{"formula": "an O vacancy holding one H in amorphous In-Ga-Zn oxide (In:Ga:Zn = 3:2:1)", "xc": "HSE06", "remark": "a learned potential made the glass; not checked against measurements; in r2SCAN it would probably ionise first at some sites", "standard deviation over sites of the lowest single-hop barrier (charge +1, from H on metal to a hydroxyl) [eV]": 0.31}